{"formula": "clean NiAl(110) surface", "case": "surface Al atom (bonded to 6 Ni and 2 Al, and to N of the adsorbate; 0.2 Å above the adsorbate-free surface's top heavy atom) beside intact adsorbed EtNH2, coverage 1.08 × 10¹⁴ cm⁻²", "xc": "r2SCAN+rVV10", "shortest Al-Ni bond distance [Å]": 2.51, "distance from Al to its farthest bonded Ni neighbor [Å]": 2.68, "aluminum–aluminum bond length [Å]": 2.88, "d(Al–N_ads) [Å]": 2.06}